Computed values

Al2O3 (amorphous, bare surface), C atom (bonded to H and 2 C) of intact adsorbed acetylacetone (enol), 0.90 nm⁻² coverage by PBEsol ΔSCF on r2SCAN+rVV10 geometries (remark: not checked against measurements; one small patch, and a learned potential made the glass; at best metastable, as a reacted form is lower) -> C 1s core-level shift (CLS) referenced to the C with H and 2 C as bonded neighbors in an isolated Hacac molecule -0.43 eV
orthorhombic-phase (100) Hf0.5Zr0.5O2 on top of a-SiO2, Si atom (bonded to 4 O at 1.58 to 1.78 Å; 2.6 Å from the defect's centre; 4.9 Å into the amorphous SiO2 from the interface) at an O vacancy (charge +2; 3.0 Å into the amorphous SiO2 from the interface) in a stack by PBEsol ΔSCF on HSE06 geometries (remark: atoms' shifts narrowly missed their lab check; one small model of the interface; the alloy is an ordered stand-in; the frozen core made Si's shifts 12% too large in test molecules) -> core-level shift (CLS) of Si 2p from its mean binding energy inside the pristine (defect-free) amorphous SiO2 1.88 eV, initial-state component of the Si 2p binding-energy shift, referenced to the average peak position inside the pristine a-SiO2 2.09 eV, core-hole relaxation contribution to the Si 2p chemical shift vs. the defect-free a-SiO2 interior average -0.21 eV
N4Si3 in P31c, α-Si3N4-type, (11-20)[0001] shear, other stresses relaxed by r2SCAN (remark: the indices depend on the axes' setting, which may be turned 180° about c from the usual one) -> frequency of the softest zone-centre optical mode under 28% shear strain (negative values denote imaginary modes) 4.55 THz
product complex of the gas-phase abstraction Co(tmeda)Cl2 + OH → Co(CH3N(CH3)CH2CHN(CH3)CH3)Cl2 + H2O, triplet; tmeda: tetramethylethylenediamine by ωB97M-V//ωB97X-D3(BJ) (remark: not checked against measurements; spin-contaminated) -> enthalpy relative to the separated reactants at 298 K -148.9 kJ/mol
amorphous In-Ga-Zn oxide (In:Ga:Zn = 3:1:2), O atom (bonded to 1 In, 1 Ga and 1 Zn; 3.09 Å from the defect) at an O vacancy holding two H (charge 0; as two H on metals; the missing O was bonded to 2 In, 1 Ga and 1 Zn; nearest metals In at 2.0 Å, In at 2.2 Å, Ga at 2.3 Å, Zn at 2.8 Å and Ga at 3.3 Å) by HSE06 on r2SCAN geometries (remark: such values missed their lab check; a learned potential made the glass; includes a lasting rearrangement of the glass) -> ¹⁷O C_Q 5.67 MHz
Si4O5N2 (amorphous), reaction Si-N + H2 → Si-H + H-N of one molecule with one Si-N bond, d(Si–N) = 1.84 Å, bond selected for a low-lying TS and product, attacked Si bonded to 3 O + 1 N, leaving N 3-fold coordinated by Si, angles 110°, 142° to the bond by transition-state theory on r2SCAN+rVV10 (remark: not checked against measurements; a learned potential made the glass; no tunnelling or back reaction) -> log10 of the frequency factor in s⁻¹ at 25 °C, zero-point term included 12.2, log10 of the rate constant in s⁻¹ from the pre-reaction complex at 400 °C 5.3, log10 per-bond rate (s⁻¹, equilibrated with 1 bar of gas, 400 °C) -3.2, log10 of the frequency factor in s⁻¹ at 400 °C, zero-point term included 12.1, log10 of the rate constant in s⁻¹ from the pre-reaction complex at 900 °C 8.1, log10 per-bond rate (s⁻¹, equilibrated with 1 bar of gas, 900 °C) 1.0
N substituting for O, with H added, near the a-SiO2/a-InGaZnO4 interface, 1.3 Å from interface 1 on the amorphous SiO2 side by HSE06 (remark: one site in one model; the passivant doesn't stay bonded at the defect; not checked against measurements) -> H binding energy relative to interstitial H 4.1 Å into a-SiO2, positive if bound, EF at the VBM of a-InGaZnO4 -0.10 eV
B2Ta in P6/mmm, O bound to the B vacancy, O coordinated by 1 B by r2SCAN (remark: the real crystal is probably full of vacancies, unlike this ideal one) -> q_Bader(O) -1.50 e, QTAIM atomic basin volume of O 8.8 Å3
Ru(0001), with a full layer of H in fcc hollows, surface Ru atom (bonded to 3 H and 9 Ru, and to B of the adsorbate; 0.1 Å above the adsorbate-free surface's top heavy atom; one of 3 alike) beside intact adsorbed BH3, coverage 0.99 per nm² by PBEsol ΔSCF on r2SCAN+rVV10 geometries (remark: its lab check passed, but had no case like this; a bond of the surface opens) -> Ru 3d5/2 core-level binding energy (CLBE, Fermi-level reference, aligned to one measured peak) 280.04 eV, Ru 3d5/2 binding energy shift relative to the substrate peak 0.04 eV
reaction Rh(CH2CHCHCH2)(Cp)* → Rh(Cp)* + CH2CHCHCH2* on Rh(211) precovered with 7.9 NH per nm², slab cell with a surface area of 1.78 nm² by harmonic transition-state theory on RPBE//rev-vdW-DF2 (remark: may be too fast, as any rise to the separated fragments isn't counted) -> log10(sr) at 300 °C, with sr the reactive sticking coefficient without blocking by the layer -26.1
the reactant complex of the gas-phase protolysis HfF4 + PH3 → Hf(PH2)F3 + HF, singlet by PW6B95-D3(BJ)//ωB97X-D3(BJ) (remark: not checked against measurements) -> enthalpy relative to the separated reactants at 298 K -39.5 kJ/mol
AlAs (F-43m) with O on 6.25% of the As sites (1.4×10²¹ cm⁻³), periodic array of neutral dopants, at the undoped r2SCAN lattice, site symmetry 3m, no spin-orbit coupling by LAK on r2SCAN geometries (remark: not checked against measurements) -> M_tot per dopant 1 μB, local spin moment m_O 0.07 μB, spin magnetic moment on the atoms coordinating O 0.19 μB
the gas-phase ligand exchange PtCl2(CO)2 + SiF4 → PtClF(CO)2 + SiClF3 by transition-state theory with Eckart tunneling on ωB97M-V//ωB97X-D3(BJ) (remark: not checked against measurements) -> log10 k at 100 °C (high-pressure limit, k in cm³ molecule⁻¹ s⁻¹) -32.8, log10 k at 200 °C (high-pressure limit, k in cm³ molecule⁻¹ s⁻¹) -29.0, log10 k at 300 °C (high-pressure limit, k in cm³ molecule⁻¹ s⁻¹) -26.5, log10 k at 400 °C (high-pressure limit, k in cm³ molecule⁻¹ s⁻¹) -24.7
NiSi in Pnma, suspended (100)-oriented film, 1.28 nm in thickness,, 20 atomic layers, Si termination top and bottom, bulk-truncated d12(Si–Ni) = 0.87 Å, ordered O adatoms (5.4 nm⁻²) on the top face only, 300 K, I ∥ [001] by RPBE on rescaled r2SCAN geometries (remark: not checked against measurements) -> width-normalised ballistic conductance for a chemical potential shift of -0.2 eV 5.32 G₀/nm, width-normalised ballistic conductance for a chemical potential shift of -0.1 eV 5.08 G₀/nm, width-normalised ballistic conductance for a chemical potential shift of +0.1 eV 4.81 G₀/nm, width-normalised ballistic conductance for a chemical potential shift of +0.2 eV 5.04 G₀/nm
amorphous In-Ga oxide (In:Ga = 1:5), O atom (bonded to 1 In and 2 Ga; 3.02 Å from the defect) at an O vacancy holding one H (charge -1; as H on metal; the missing O was bonded to 1 In and 2 Ga; nearest metals Ga at 1.3 Å, Ga at 2.0 Å, In at 2.2 Å, Ga at 3.5 Å and Ga at 3.6 Å) by HSE06 on r2SCAN geometries (remark: such values missed their lab check; a learned potential made the glass; metals trap two of the electrons, and in HSE06 such forms are almost never as stable as charge +1) -> ¹⁷O C_Q 3.91 MHz
amorphous oxide with a metal composition of In:Ga:Zn = 1:4:1, Ga atom (bonded to 4 O at 1.82 to 1.90 Å) (the lower in coupling of 2 such), defect-free, melt-quenched sample 7 by LAK on r2SCAN geometries (remark: such values missed their lab check; a learned potential made the glass) -> C_Q(⁷¹Ga) -11.5 MHz
amorphous In-Ga-Zn oxide (In:Ga:Zn = 3:2:1), O atom (bonded to 2 In and 2 Ga at 1.84 to 2.39 Å), defect-free, quenched sample 5 by LAK on r2SCAN geometries (remark: such values missed their lab check; a learned potential made the glass) -> ¹⁷O C_Q 3.40 MHz
Mo(C6H6)(CO)3(a) → Mo(CO)3(a) + C6H6(a) on Mo(110) precovered with 9.1 × 10¹⁴ NH/cm², slab cell with a surface area of 1.75 nm² by RPBE//rev-vdW-DF2 (remark: the layer rearranges into a lower form than its reference; counts from the reactant's rearranged layer; the top may be too high, as its layer is in a higher form than the reactant's; only an estimate, as no saddle converged) -> activation barrier relative to the adsorbed reactant 1.80 eV
aqueous [Ba(C4H4O6)(OH)(H2O)5]⁻, distorted dodecahedral, singlet, ligand bound by 2 carboxyl O, protonated at alcohol O ×2; ligand, in any protonation state: L-tartrate by B3LYP-D4/C-PCM with no outer waters -> min. Ba–O bond length (ligand carboxyl O) 2.749 angstrom, maximum Ba–O(carboxyl) bond distance 2.889 angstrom, Ba–OH bond length 2.635 angstrom, shortest Ba–O(water) distance 2.810 angstrom, greatest barium–oxygen bond length to an aqua ligand 3.006 angstrom
zinc-blende ZnSe in F-43m, Cl on Se's site next to interstitial H, charge 0, C2v symmetry, local vibrational mode: the highest of 4, an asymmetric Zn-H-Zn stretch by PBEsol at r2SCAN's lattice (remark: rough, as the stretch pulls hard on its neighbours) -> harmonic vibrational frequency (64-site supercell, single k-point) 1559 cm-1
lithium interstitial in amorphous Cu50Ta50, relaxed from the largest voids, site-averaged by r2SCAN (remark: this method missed its lab check; a learned potential made the glass; single hops understate the barrier to diffusion) -> minimum single-hop barrier 0.92 eV
InAlP2 (P-4m2) with Te on 6.25% of the P sites (1.4×10²¹ cm⁻³), ordered alloy, periodic array of neutral dopants, at the undoped r2SCAN lattice, no spin-orbit coupling by LAK on r2SCAN geometries (remark: not checked against measurements) -> folding-corrected band slope dE/dk at the Fermi surface relative to the undoped band's 1.03, Fermi-surface spectral weight of the unfolded band 93 %, projection of the band onto Te atoms at the Fermi surface 3.6 %, percentage contribution of the replaced atom to the undoped band at the Fermi level 2.2 %
cubic GaP, nitrogen–silicon complex (N_P–Si_Ga), lowest-energy configuration for each charge state by DD-r2SCAN (remark: the pair may not be bound; not checked against measurements) -> relaxation volume in charge state +1 with the Fermi level at the valence band maximum -25.0 Å3, relaxation volume in charge state +1 with the Fermi level at the conduction band minimum -27.8 Å3, slope of defect formation energy vs. (001) biaxial tensile strain, charge state +1, Fermi level at VBM 162 meV/%, dE_f/dε for uniaxial stress ∥ [110] (ε > 0 in tension, q = +1, EF = E_VBM, min. over orientations) 73 meV/%, maximum strain derivative of the defect formation energy over orientations, uniaxial tension along [110], charge state +1, Fermi level at the VBM 86 meV/%
free-standing (-101) slab of monoclinic (P21/c) HfO2 with 8 cation layers, double-sided H2O adsorption, 5 per side per 35 Å² cell by one-shot HSE06 on r2SCAN+rVV10 orbitals and geometries (remark: this method missed its lab check; some molecules are loosely bound and turn easily; sensitive to the arrangement of H; the k-mesh can miss a band edge) -> bulk-referenced ionization potential (average of the two surfaces) 6.69 eV
a-SiO2 slab with a surface OH concentration of 4.1 per nm², reaction O-H* + O-Zr(NEt2)3* → (O)2Zr(NEt2)2* + HNEt2 (later ligand exchange; following O-H* + Zr(NEt2)4 → O-Zr(NEt2)3* + HNEt2; the grafted Zr is bonded to one O of the surface), A_cell = 1.45 nm² by r2SCAN+rVV10 (remark: one patch of a glass that a learned potential made) -> saddle-point distance R(H···N) of the bond formed in the reaction 1.32 angstrom, saddle-point distance R(Zr···O) of the bond formed in the reaction 3.28 angstrom, TS bond length of the scissile O-H bond 1.18 angstrom, TS bond length of the scissile Zr-N bond 2.17 angstrom, saddle-point imaginary-mode frequency (lower bound) 564 cm-1
Mg/Ti co-substituted wurtzite AlN with cation-site fractions of 16.7% Mg and 16.7% Ti, ε = +2% (biaxial), (0001) film, Al32Mg8Ti8N48 SQS supercell, collective wurtzite-to-wurtzite inversion via the layered-hexagonal geometry by r2SCAN+rVV10 -> volume per cation at the transition state 19.75 Å3, axial ratio c/a at the transition state 1.329, calculated bandgap energy (at the transition state) 0.7 eV
rutile GeO2:F (P42/mnm) with F_O on 3.12% of O sites, 2.2×10²¹ cm⁻³, periodic neutral impurities, r2SCAN lattice of the undoped host, spin-orbit coupling neglected by HSE06 on r2SCAN geometries (remark: this method missed its lab check) -> Burstein–Moss shift of the undoped host at the same electron concentration in the rigid-band approximation 1.897 eV, optical mass m_opt of the unperturbed host bands filled to the same electron concentration 0.531 m0, unscreened intraband plasma energy ħω_p of the dopant-free host with the Fermi level rigidly shifted to the same electron density 2.41 eV
gaseous SnCl2(OMe2), name: dichloro(dimethyl ether)tin by binary-encounter-Bethe (BEB) theory on G0W0 levels//ωB97X-D3(BJ) (remark: this method missed its lab check) -> σ_max (total electron-impact ionization) 19.2 Å²
wurtzite AlN in P6_3mc, germanium–titanium complex (Ge_Al–Ti_Al), charge +1, spin 1/2, about Cs symmetry, nucleus: Al with 4 N at 1.87 to 1.90 Å, 2.97 Å from the atom with the most spin, mean of 2 alike by DD-PBE0 on HSE06 geometries (remark: the isotropic part lacks core polarization) -> ²⁷Al Fermi contact coupling A_iso 4.62 MHz, b(²⁷Al) = (A∥ − A_iso)/2 0.68 MHz
amorphous oxide with a metal composition of In:Ga:Zn = 1:3:6, O atom (bonded to 1 Ga and 2 Zn; 3.04 Å from the defect) at interstitial H (charge -1; as a hydroxyl; nearest metals Ga at 2.5 Å, Zn at 2.5 Å, In at 3.0 Å, In at 3.0 Å and Ga at 3.0 Å) by HSE06 on r2SCAN geometries (remark: such values missed their lab check; a learned potential made the glass; it may ionize in a larger cell; metals trap two of the electrons, and in HSE06 such forms are almost never as stable as charge +1) -> ¹⁷O C_Q 4.05 MHz
Si(110) capped by a monolayer of H, one on each topmost Si, etch step OH(g) → OH (on the site's own Si and its neighbour Si), with the surface's Si-Si parted (the first reaction of OH• near the Si-Si back bond of (*Si)(*SiH)2Si(OH)), 1.25 nm² slab cell by HSE06-D3(BJ)//r2SCAN+rVV10 (remark: this method missed its lab check on barriers; a barrierless path may exist; a lower path may exist; another bond may react more easily; semilocal DFT tends to lower or remove radicals' barriers) -> Ea from the initial state of the path 0.16 eV, transition-state energy relative to the separated reactants -1.78 eV, barrier height for the reverse reaction 0.17 eV
InAl3P4 in P-43m, Sb on P's site, an ordered alloy by r2SCAN with HSE06 band edges -> zero-phonon line for electron capture in charge state +1 2.21 eV, structural relaxation energy after a defect of charge +1 captures an electron 0.18 eV, ⟨ħω⟩ (e⁻ capture, initial q = +1) 33 meV, lower bound on the Huang–Rhys factor S for electron capture in charge state +1 5.5, classical activation energy for non-radiative electron capture by a centre of charge +1 5.77 eV, emission FWHM at room temperature for electron capture in charge state +1 0.24 eV